Calculated properties

## amorphous In-Ga-O with In:Ga = 2:1, O atom (bonded to 1 In and 2 Ga; 2.59 Å from the defect) at interstitial H (charge -1; as H on metal; nearest metals In at 1.8 Å, In at 2.3 Å, Ga at 2.5 Å, In at 3.2 Å and Ga at 3.5 Å)
r²SCAN results
remark: not checked against measurements; a learned potential made the glass; usually not the lowest form at this charge; without the cell's charged background, about 0.2 eV higher per unit of positive charge; with the core hole its sign may differ
ΔE_B(O 1s, initial state) with respect to the pristine-film O average: -0.31 eV
initial-state contribution to the O 1s binding energy shift, referenced to the same atom with no defect present: -0.12 eV

## a-Ga2O3, O atom (bonded to 3 Ga; 3.95 Å from the defect) at an O vacancy with one H 3.0 Å away (charge -1; as H on metal; the missing O was bonded to 3 Ga; the metals nearest to the vacant site are Ga at 1.0 Å, Ga at 1.8 Å, Ga at 2.5 Å, Ga at 3.0 Å and Ga at 3.2 Å)
r²SCAN results
remark: not checked against measurements; a learned potential made the glass; metals trap two of the electrons; includes a lasting rearrangement of the glass; without the cell's charged background, about 0.2 eV higher per unit of positive charge; with the core hole its sign may differ
ΔE_B(O 1s, initial state) with respect to the pristine-film O average: 0.06 eV
initial-state contribution to the O 1s binding energy shift, referenced to the same atom with no defect present: 0.19 eV

## amorphous 3:1:2 indium-gallium-zinc oxide, O atom (bonded to 2 In, 1 Ga and 1 Zn; 3.04 Å from the defect) at an O vacancy holding two H (charge 0; as two H on metals; the missing O was bonded to 4 In; nearest metals In at 2.1 Å, In at 2.2 Å, In at 2.5 Å, In at 2.5 Å and Ga at 3.6 Å)
r²SCAN results
remark: not checked against measurements; a learned potential made the glass; with the core hole its sign may differ
ΔE_B(O 1s, initial state) with respect to the pristine-film O average: 0.20 eV
initial-state contribution to the O 1s binding energy shift, referenced to the same atom with no defect present: -0.07 eV

## amorphous In-Ga oxide (In:Ga = 1:5), O atom (bonded to 1 In and 2 Ga; 2.80 Å from the defect) at interstitial H (charge -1; as H on metal; nearest metals Ga at 1.9 Å, In at 1.9 Å, Ga at 3.0 Å, Ga at 3.2 Å and Ga at 3.5 Å)
r²SCAN results
remark: not checked against measurements; a learned potential made the glass; usually not the lowest form at this charge; without the cell's charged background, about 0.2 eV higher per unit of positive charge; with the core hole its sign may differ
ΔE_B(O 1s, initial state) with respect to the pristine-film O average: 0.33 eV
initial-state contribution to the O 1s binding energy shift, referenced to the same atom with no defect present: 0.19 eV

## amorphous In-Ga-Zn oxide (In:Ga:Zn = 1:2:1), O atom (bonded to 2 In and 1 Ga; 2.57 Å from the defect) at an O vacancy holding one H (charge -1; as H on metal; the missing O was bonded to 2 In and 1 Ga; nearest metals Zn at 1.6 Å, Ga at 1.7 Å, In at 2.3 Å, In at 2.5 Å and In at 3.7 Å)
r²SCAN results
remark: not checked against measurements; a learned potential made the glass; metals trap two of the electrons, and in HSE06 such forms are almost never as stable as charge +1; without the cell's charged background, about 0.2 eV higher per unit of positive charge; with the core hole its sign may differ
ΔE_B(O 1s, initial state) with respect to the pristine-film O average: -0.52 eV
initial-state contribution to the O 1s binding energy shift, referenced to the same atom with no defect present: -0.37 eV

## amorphous In-Ga-Zn oxide (In:Ga:Zn = 1:1:4), O atom (bonded to 1 In, 1 Ga and 2 Zn; 2.81 Å from the defect) at an O vacancy (charge 0; the missing O was bonded to 1 Ga and 2 Zn; nearest metals Ga at 1.5 Å, Zn at 1.7 Å, Zn at 2.2 Å, Zn at 3.1 Å and Zn at 3.2 Å)
r²SCAN results
remark: not checked against measurements; a learned potential made the glass; with the core hole its sign may differ
ΔE_B(O 1s, initial state) with respect to the pristine-film O average: 0.26 eV
initial-state contribution to the O 1s binding energy shift, referenced to the same atom with no defect present: -0.14 eV

## amorphous In-Zn oxide (In:Zn = 1:1), O atom (of a hydroxyl; neighbours Zn at 2.07 Å (which has 4 O), Zn at 2.07 Å (4 O), Zn at 2.07 Å (4 O); H at 0.987 Å; 0.99 Å from the defect) at interstitial H (charge +1; as a hydroxyl; nearest metals Zn at 2.3 Å, Zn at 2.3 Å, Zn at 2.6 Å, Zn at 2.9 Å and In at 3.0 Å)
r²SCAN results
remark: not checked against measurements; a learned potential made the glass; without the cell's charged background, about 0.2 eV higher per unit of positive charge; with the core hole its sign may differ
ΔE_B(O 1s, initial state) with respect to the pristine-film O average: 0.73 eV
initial-state contribution to the O 1s binding energy shift, referenced to the same atom with no defect present: 0.92 eV

## amorphous Ga-Zn oxide (Ga:Zn = 5:1), O atom (bonded to 3 Ga; 3.86 Å from the defect) (the lower in shift of 2 such) at an O vacancy (charge 0; the missing O was bonded to 3 Ga; nearest metals Ga at 1.5 Å, Ga at 1.7 Å, Ga at 2.9 Å, Ga at 3.0 Å and Zn at 3.5 Å)
r²SCAN results
remark: not checked against measurements; a learned potential made the glass; with the core hole its sign may differ
ΔE_B(O 1s, initial state) with respect to the pristine-film O average: -0.31 eV
initial-state contribution to the O 1s binding energy shift, referenced to the same atom with no defect present: -0.14 eV

## amorphous Ga-Zn-O with Ga:Zn = 1:1, O atom (neighbours Ga at 1.83 Å (which has 4 O), Ga at 1.84 Å (4 O), Ga at 1.93 Å (4 O); 3.35 Å from the defect) at an O vacancy holding one H (charge +1; as H on metal; the missing O was bonded to 1 Ga and 2 Zn; nearest metals Zn at 1.7 Å, Zn at 2.0 Å, Ga at 2.9 Å, Ga at 3.0 Å and Ga at 3.4 Å)
r²SCAN results
remark: not checked against measurements; a learned potential made the glass; without the cell's charged background, about 0.2 eV higher per unit of positive charge; with the core hole its sign may differ
ΔE_B(O 1s, initial state) with respect to the pristine-film O average: 0.35 eV
initial-state contribution to the O 1s binding energy shift, referenced to the same atom with no defect present: -0.20 eV

## amorphous In-Ga-O with In:Ga = 1:2, O atom (bonded to 1 In and 2 Ga; 2.98 Å from the defect) at an O vacancy (charge +2; the missing O was bonded to 2 In and 1 Ga; nearest metals Ga at 2.1 Å, In at 2.2 Å, In at 2.4 Å, Ga at 2.9 Å and Ga at 3.4 Å)
r²SCAN results
remark: not checked against measurements; a learned potential made the glass; without the cell's charged background, about 0.2 eV higher per unit of positive charge; with the core hole its sign may differ
ΔE_B(O 1s, initial state) with respect to the pristine-film O average: 0.29 eV
initial-state contribution to the O 1s binding energy shift, referenced to the same atom with no defect present: 0.13 eV

## amorphous 2:3:1 indium-gallium-zinc oxide, O atom (neighbours Ga at 1.85 Å (which has 4 O), Ga at 1.86 Å (4 O), Zn at 2.01 Å (4 O)), defect-free quenched configuration #5
r²SCAN results
remark: not checked against measurements; a learned potential made the glass
ΔE_B(O 1s, initial state) with respect to the pristine-film O average: -0.07 eV

## amorphous Ga-Zn-O with Ga:Zn = 1:5, O atom (bonded to 4 Zn; 3.97 Å from the defect) at interstitial H (charge -1; as a hydroxyl; nearest metals Zn at 2.5 Å, Zn at 2.5 Å, Zn at 2.6 Å, Zn at 2.6 Å and Zn at 2.9 Å)
r²SCAN results
remark: not checked against measurements; a learned potential made the glass; it may ionize in a larger cell; metals trap two of the electrons, and in HSE06 such forms are almost never as stable as charge +1; includes a lasting rearrangement of the glass; without the cell's charged background, about 0.2 eV higher per unit of positive charge; with the core hole its sign may differ
ΔE_B(O 1s, initial state) with respect to the pristine-film O average: 0.05 eV
initial-state contribution to the O 1s binding energy shift, referenced to the same atom with no defect present: -0.09 eV

## amorphous In-Zn-O with In:Zn = 1:5, O atom (bonded to 1 In and 3 Zn; 3.21 Å from the defect) at an O vacancy (charge 0; the missing O was bonded to 4 Zn; nearest metals Zn at 1.6 Å, Zn at 1.7 Å, Zn at 1.8 Å, Zn at 2.5 Å and In at 3.0 Å)
r²SCAN results
remark: not checked against measurements; a learned potential made the glass; it may ionize in a larger cell; with the core hole its sign may differ
ΔE_B(O 1s, initial state) with respect to the pristine-film O average: 0.24 eV
initial-state contribution to the O 1s binding energy shift, referenced to the same atom with no defect present: 0.00 eV

## amorphous 3:1:1 indium-gallium-zinc oxide, O atom (bonded to 3 In; 2.81 Å from the defect) at an O vacancy (charge 0; the missing O was bonded to 2 In and 1 Ga; nearest metals In at 1.6 Å, Ga at 1.7 Å, In at 2.2 Å, In at 3.1 Å and Zn at 3.5 Å)
r²SCAN results
remark: not checked against measurements; a learned potential made the glass; with the core hole its sign may differ
ΔE_B(O 1s, initial state) with respect to the pristine-film O average: 0.45 eV
initial-state contribution to the O 1s binding energy shift, referenced to the same atom with no defect present: 0.23 eV

## amorphous 4:2:3 indium-gallium-zinc oxide, O atom (bonded to 3 In and 1 Zn; 3.40 Å from the defect) at an O vacancy holding one H (charge -1; as H on metal; the missing O was bonded to 2 In and 1 Ga; nearest metals In at 1.8 Å, In at 1.8 Å, Ga at 2.1 Å, In at 3.1 Å and Ga at 3.2 Å)
r²SCAN results
remark: not checked against measurements; a learned potential made the glass; it may ionize in a larger cell; metals trap two of the electrons, and in HSE06 such forms are almost never as stable as charge +1; without the cell's charged background, about 0.2 eV higher per unit of positive charge; with the core hole its sign may differ
ΔE_B(O 1s, initial state) with respect to the pristine-film O average: 0.21 eV
initial-state contribution to the O 1s binding energy shift, referenced to the same atom with no defect present: 0.01 eV

## amorphous 2:1:3 indium-gallium-zinc oxide, O atom (bonded to 2 In, 1 Ga and 1 Zn; to 1 In, 1 Ga and 1 Zn without the defect; 2.62 Å from the defect) at interstitial H (charge -1; as H on metal; nearest metals Zn at 1.9 Å, In at 1.9 Å, Zn at 2.1 Å, Zn at 2.2 Å and In at 3.4 Å)
r²SCAN results
remark: not checked against measurements; a learned potential made the glass; usually not the lowest form at this charge; includes a lasting rearrangement of the glass; without the cell's charged background, about 0.2 eV higher per unit of positive charge; with the core hole its sign may differ
ΔE_B(O 1s, initial state) with respect to the pristine-film O average: -0.17 eV
initial-state contribution to the O 1s binding energy shift, referenced to the same atom with no defect present: -0.24 eV

## amorphous In-Ga-O with In:Ga = 3:1, O atom (bonded to 3 In and 1 Ga; 3.84 Å from the defect) at interstitial H (charge -1; as H on metal; nearest metals Ga at 1.7 Å, In at 2.3 Å, Ga at 2.9 Å, Ga at 3.2 Å and In at 3.3 Å)
r²SCAN results
remark: not checked against measurements; a learned potential made the glass; usually not the lowest form at this charge; without the cell's charged background, about 0.2 eV higher per unit of positive charge; with the core hole its sign may differ
ΔE_B(O 1s, initial state) with respect to the pristine-film O average: -0.62 eV
initial-state contribution to the O 1s binding energy shift, referenced to the same atom with no defect present: -0.03 eV

## amorphous In-Ga-Zn oxide (In:Ga:Zn = 3:2:1), O atom (bonded to 1 In and 2 Ga; 3.92 Å from the defect) at an O vacancy holding two H (charge +2; as one H on metal and a hydroxyl; the missing O was bonded to 1 In, 1 Ga and 1 Zn; nearest metals Zn at 1.9 Å, Ga at 1.9 Å, In at 2.3 Å, Ga at 3.3 Å and In at 3.7 Å)
r²SCAN results
remark: not checked against measurements; a learned potential made the glass; without the cell's charged background, about 0.2 eV higher per unit of positive charge; with the core hole its sign may differ
ΔE_B(O 1s, initial state) with respect to the pristine-film O average: 0.30 eV
initial-state contribution to the O 1s binding energy shift, referenced to the same atom with no defect present: -0.10 eV

## amorphous In-Zn-O with In:Zn = 2:1, O atom (bonded to 3 In and 1 Zn; 3.17 Å from the defect) at interstitial H (charge -1; as H on metal; nearest metals In at 1.9 Å, In at 1.9 Å, In at 2.5 Å, In at 3.1 Å and In at 3.4 Å)
r²SCAN results
remark: not checked against measurements; a learned potential made the glass; the structure isn't a minimum in HSE06; usually not the lowest form at this charge; includes a lasting rearrangement of the glass; without the cell's charged background, about 0.2 eV higher per unit of positive charge; with the core hole its sign may differ
ΔE_B(O 1s, initial state) with respect to the pristine-film O average: 0.43 eV
initial-state contribution to the O 1s binding energy shift, referenced to the same atom with no defect present: 0.15 eV

## a-In2O3, O atom (of a hydroxyl; neighbours In at 2.14 Å (which has 5 O), In at 2.28 Å (5 O), In at 2.34 Å (6 O); H at 1.027 Å; 1.03 Å from the defect) at interstitial H (charge +1; as a hydroxyl; nearest metals In at 2.6 Å, In at 2.7 Å, In at 2.7 Å, In at 2.9 Å and In at 2.9 Å)
r²SCAN results
remark: not checked against measurements; a learned potential made the glass; without the cell's charged background, about 0.2 eV higher per unit of positive charge; with the core hole its sign may differ
ΔE_B(O 1s, initial state) with respect to the pristine-film O average: 0.63 eV
initial-state contribution to the O 1s binding energy shift, referenced to the same atom with no defect present: 0.99 eV

## amorphous InGaZnO4 quenched at 3 K/ps, O atom (bonded to 2 In and 2 Zn; 3.99 Å from the defect) at an O vacancy holding one H (charge -1; as H on metal; the missing O was bonded to 2 Ga and 2 Zn; nearest metals Ga at 1.6 Å, Zn at 1.7 Å, Zn at 2.0 Å, Ga at 2.5 Å and Zn at 3.4 Å)
r²SCAN results
remark: not checked against measurements; a learned potential made the glass; it may ionize in a larger cell; metals trap two of the electrons, and in HSE06 such forms are almost never as stable as charge +1; without the cell's charged background, about 0.2 eV higher per unit of positive charge; with the core hole its sign may differ
ΔE_B(O 1s, initial state) with respect to the pristine-film O average: -0.85 eV
initial-state contribution to the O 1s binding energy shift, referenced to the same atom with no defect present: -0.25 eV

## amorphous 1:3:6 indium-gallium-zinc oxide, O atom (bonded to 2 Ga and 1 Zn; 3.70 Å from the defect) at interstitial H (charge +1; as a hydroxyl; nearest metals Ga at 2.4 Å, Ga at 2.5 Å, Zn at 2.6 Å, Zn at 2.7 Å and Ga at 2.9 Å)
r²SCAN results
remark: not checked against measurements; a learned potential made the glass; without the cell's charged background, about 0.2 eV higher per unit of positive charge; with the core hole its sign may differ
ΔE_B(O 1s, initial state) with respect to the pristine-film O average: 0.11 eV
initial-state contribution to the O 1s binding energy shift, referenced to the same atom with no defect present: 0.23 eV

## amorphous In-Zn-O with In:Zn = 1:3, O atom (bonded to 4 Zn; 3.32 Å from the defect) at an O vacancy holding one H (charge -1; as H on metal; the missing O was bonded to 3 In and 1 Zn; nearest metals Zn at 1.8 Å, In at 1.9 Å, Zn at 2.0 Å, In at 2.8 Å and In at 3.7 Å)
r²SCAN results
remark: not checked against measurements; a learned potential made the glass; it may ionize in a larger cell; metals trap two of the electrons, and in HSE06 such forms are almost never as stable as charge +1; includes a lasting rearrangement of the glass; without the cell's charged background, about 0.2 eV higher per unit of positive charge; with the core hole its sign may differ
ΔE_B(O 1s, initial state) with respect to the pristine-film O average: 0.09 eV
initial-state contribution to the O 1s binding energy shift, referenced to the same atom with no defect present: 0.08 eV

## amorphous 10:1:1 indium-gallium-zinc oxide, O atom (bonded to 4 In; 3.37 Å from the defect) at an O vacancy holding two H (charge +2; as one H on metal and a hydroxyl; the missing O was bonded to 3 In and 1 Ga; nearest metals Ga at 1.8 Å, In at 2.2 Å, In at 2.5 Å, In at 2.8 Å and In at 3.6 Å)
r²SCAN results
remark: not checked against measurements; a learned potential made the glass; includes a lasting rearrangement of the glass; without the cell's charged background, about 0.2 eV higher per unit of positive charge; with the core hole its sign may differ
ΔE_B(O 1s, initial state) with respect to the pristine-film O average: 0.17 eV
initial-state contribution to the O 1s binding energy shift, referenced to the same atom with no defect present: 0.21 eV

## amorphous Ga-Zn-O with Ga:Zn = 1:2, O atom (bonded to 2 Ga and 1 Zn; 2.75 Å from the defect) at an O vacancy holding two H (charge 0; as two H on metals; the missing O was bonded to 4 Zn; nearest metals Zn at 1.6 Å, Zn at 1.8 Å, Zn at 2.3 Å, Zn at 2.6 Å and Zn at 3.4 Å)
r²SCAN results
remark: not checked against measurements; a learned potential made the glass; with the core hole its sign may differ
ΔE_B(O 1s, initial state) with respect to the pristine-film O average: -0.16 eV
initial-state contribution to the O 1s binding energy shift, referenced to the same atom with no defect present: -0.19 eV

## amorphous Ga-Zn oxide (Ga:Zn = 2:1), O atom (bonded to 2 Ga and 1 Zn; 3.98 Å from the defect) at an O vacancy (charge 0; the missing O was bonded to 2 Ga and 1 Zn; nearest metals Ga at 1.2 Å, Ga at 1.5 Å, Zn at 2.7 Å, Ga at 3.5 Å and Zn at 3.6 Å)
r²SCAN results
remark: not checked against measurements; a learned potential made the glass; includes a lasting rearrangement of the glass; with the core hole its sign may differ
ΔE_B(O 1s, initial state) with respect to the pristine-film O average: 0.50 eV
initial-state contribution to the O 1s binding energy shift, referenced to the same atom with no defect present: 0.23 eV

## amorphous In-Ga-Zn oxide (In:Ga:Zn = 1:4:1), O atom (bonded to 1 In and 2 Ga; 2.42 Å from the defect) at interstitial H (charge -1; as H on metal; nearest metals Ga at 1.7 Å, Ga at 1.8 Å, Ga at 2.7 Å, Ga at 2.9 Å and Zn at 3.2 Å)
r²SCAN results
remark: not checked against measurements; a learned potential made the glass; usually not the lowest form at this charge; without the cell's charged background, about 0.2 eV higher per unit of positive charge; with the core hole its sign may differ
ΔE_B(O 1s, initial state) with respect to the pristine-film O average: -0.27 eV
initial-state contribution to the O 1s binding energy shift, referenced to the same atom with no defect present: -0.33 eV

## amorphous In-Ga-Zn oxide (In:Ga:Zn = 4:1:1), O atom (bonded to 3 In and 1 Ga; 3.45 Å from the defect) at an O vacancy (charge 0; the missing O was bonded to 3 In and 2 Zn; nearest metals In at 1.5 Å, In at 2.3 Å, In at 2.4 Å, Zn at 2.4 Å and Zn at 2.5 Å)
r²SCAN results
remark: not checked against measurements; a learned potential made the glass; with the core hole its sign may differ
ΔE_B(O 1s, initial state) with respect to the pristine-film O average: 0.32 eV
initial-state contribution to the O 1s binding energy shift, referenced to the same atom with no defect present: 0.10 eV

## amorphous 1:1:2 indium-gallium-zinc oxide, O atom (bonded to 2 In and 1 Ga; 2.82 Å from the defect) at interstitial H (charge +1; as a hydroxyl; nearest metals Ga at 2.5 Å, In at 2.6 Å, In at 2.7 Å, Ga at 2.9 Å and Zn at 3.0 Å)
r²SCAN results
remark: not checked against measurements; a learned potential made the glass; without the cell's charged background, about 0.2 eV higher per unit of positive charge; with the core hole its sign may differ
ΔE_B(O 1s, initial state) with respect to the pristine-film O average: 0.08 eV
initial-state contribution to the O 1s binding energy shift, referenced to the same atom with no defect present: 0.12 eV

## metal-insulator-metal structure with Pt(111) electrodes and an amorphous Al2O3 dielectric, model's only O atom bonded to three Al and one Pt in the amorphous Al2O3 in a stack
PBEsol on r2SCAN geometries results
remark: atoms' shifts narrowly missed their lab check; one small model of the interface; the shift's zero is unsure by a few tenths of an eV
initial-state O 1s binding-energy shift (relative to the mean line 3 to 5.5 Å from the metal in the amorphous Al2O3): 0.51 eV

## amorphous 2:1:1 indium-gallium-zinc oxide, O atom (bonded to 3 In; 3.56 Å from the defect) at an O vacancy with one H 2.1 Å away (charge -1; as H on metal; the missing O was bonded to 2 Ga and 1 Zn; the metals nearest to the vacant site are Ga at 1.6 Å, Zn at 1.9 Å, Ga at 1.9 Å, Ga at 2.7 Å and Zn at 3.4 Å)
r²SCAN results
remark: not checked against measurements; a learned potential made the glass; it may ionize in a larger cell; metals trap two of the electrons, and in HSE06 such forms are almost never as stable as charge +1; without the cell's charged background, about 0.2 eV higher per unit of positive charge; with the core hole its sign may differ
ΔE_B(O 1s, initial state) with respect to the pristine-film O average: 0.40 eV
initial-state contribution to the O 1s binding energy shift, referenced to the same atom with no defect present: 0.03 eV

## amorphous 2:1:2 indium-gallium-zinc oxide, O atom (bonded to 1 In and 3 Zn; 2.88 Å from the defect) at interstitial H (charge +1; as a hydroxyl; nearest metals Zn at 2.5 Å, Ga at 2.5 Å, Zn at 2.5 Å, In at 2.7 Å and In at 2.7 Å)
r²SCAN results
remark: not checked against measurements; a learned potential made the glass; includes a lasting rearrangement of the glass; without the cell's charged background, about 0.2 eV higher per unit of positive charge; with the core hole its sign may differ
ΔE_B(O 1s, initial state) with respect to the pristine-film O average: -0.03 eV
initial-state contribution to the O 1s binding energy shift, referenced to the same atom with no defect present: 0.04 eV